PtPdAg14 (Amm2), neutral Ag vacancy (site 4 of 7), 32-atom cell, from the pure elements / PET-MAD-S 1.6 (machine-learned potential) / formation energy E_f 0.9 eV